pseudomorphic Nb on monolayer WS2 by rev-vdW-DF2 (remark: the same calculation in r2SCAN+rVV10 missed its lab check on wetting; the program warned about an electronic state) -> mean adatom binding energy in the first ML, gas-phase atom reference (positive = bound) 5.44 eV
Nb grown pseudomorphically on Ag(110) by DFT-PBEsol (remark: the same calculation in r2SCAN+rVV10 missed its lab check on wetting; the program warned about an electronic state) -> mean adatom binding energy in the first ML, gas-phase atom reference (positive = bound) 5.74 eV
Pd grown pseudomorphically on Pt(100) by RPBE (remark: the same calculation in r2SCAN+rVV10 missed its lab check on wetting) -> mean adatom binding energy in the first ML, gas-phase atom reference (positive = bound) 3.29 eV, subsurface burial energy of the first monolayer, per atom (negative if burial is favored) 0.14 eV
Nb grown pseudomorphically on Ti(0001) by rev-vdW-DF2 (remark: the same calculation in r2SCAN+rVV10 missed its lab check on wetting; the program warned about an electronic state; the slab's magnetism may be an artefact) -> mean adatom binding energy in the first ML, gas-phase atom reference (positive = bound) 7.12 eV
epitaxial Ni film lattice-matched in plane to bare Ti-terminated TiN(111) by rev-vdW-DF2 (remark: the same calculation in r2SCAN+rVV10 missed its lab check on wetting; the program warned about an electronic state; the slab's magnetism may be an artefact) -> mean adatom binding energy in the first ML, gas-phase atom reference (positive = bound) 5.15 eV
pseudomorphic Ni/TaC(100) with a clean substrate surface by rev-vdW-DF2 (remark: the same calculation in r2SCAN+rVV10 missed its lab check on wetting; the program warned about an electronic state) -> mean adatom binding energy in the first ML, gas-phase atom reference (positive = bound) 4.25 eV
pseudomorphic V film on monolayer WS$_2$ by rev-vdW-DF2 (remark: the same calculation in r2SCAN+rVV10 missed its lab check on wetting; the program warned about an electronic state) -> mean adatom binding energy in the first ML, gas-phase atom reference (positive = bound) 3.72 eV
pseudomorphic Mo on Rh(100) by r2SCAN+rVV10 in VASP (remark: this method missed its lab check on wetting) -> mean adatom binding energy in the first ML, gas-phase atom reference (positive = bound) 5.72 eV, subsurface burial energy of the first monolayer, per atom (negative if burial is favored) -0.93 eV
Pd grown pseudomorphically on Mg(0001) by r2SCAN+rVV10 (remark: this method missed its lab check on wetting) -> mean adatom binding energy in the first ML, gas-phase atom reference (positive = bound) 4.46 eV, subsurface burial energy of the first monolayer, per atom (negative if burial is favored) -0.89 eV
pseudomorphic Pt on Rh(111) by rev-vdW-DF2 (remark: the same calculation in r2SCAN+rVV10 missed its lab check on wetting; the program warned about an electronic state) -> mean adatom binding energy in the first ML, gas-phase atom reference (positive = bound) 6.26 eV
pseudomorphic V/c-TaN(100) with a clean substrate surface by rev-vdW-DF2 (remark: the same calculation in r2SCAN+rVV10 missed its lab check on wetting; the program warned about an electronic state; depends on the slab's thickness, as the crystal is unstable; a soft, vacancy-free slab, unlike the real crystal; the slab's layers can slide, which moves energies by 0.2 eV) -> mean adatom binding energy in the first ML, gas-phase atom reference (positive = bound) 4.97 eV
pseudomorphic V on Ni(100) by rev-vdW-DF2 (remark: the same calculation in r2SCAN+rVV10 missed its lab check on wetting; the program warned about an electronic state) -> mean adatom binding energy in the first ML, gas-phase atom reference (positive = bound) 5.47 eV
pseudomorphic Pt/TaC(100) with a clean substrate surface by rev-vdW-DF2 (remark: the same calculation in r2SCAN+rVV10 missed its lab check on wetting; the program warned about an electronic state) -> mean adatom binding energy in the first ML, gas-phase atom reference (positive = bound) 5.46 eV
Pd grown pseudomorphically on Fe(100) by RPBE (remark: the same calculation in r2SCAN+rVV10 missed its lab check on wetting) -> mean adatom binding energy in the first ML, gas-phase atom reference (positive = bound) 3.78 eV, subsurface burial energy of the first monolayer, per atom (negative if burial is favored) 0.69 eV
pseudomorphic Pd on Nb(110) by r2SCAN+rVV10 (remark: this method missed its lab check on wetting) -> mean adatom binding energy in the first ML, gas-phase atom reference (positive = bound) 5.36 eV, subsurface burial energy of the first monolayer, per atom (negative if burial is favored) 0.76 eV
V grown pseudomorphically on Pt(110) by DFT-PBEsol (remark: the same calculation in r2SCAN+rVV10 missed its lab check on wetting; the program warned about an electronic state) -> mean adatom binding energy in the first ML, gas-phase atom reference (positive = bound) 6.83 eV